Computed values

HO3PSn [Cc, No. 9], freestanding sheet, 2L by r2SCAN+rVV10 => thickness d from the bottommost to the topmost atom 10.68 Å, average interlayer spacing 6.083 Å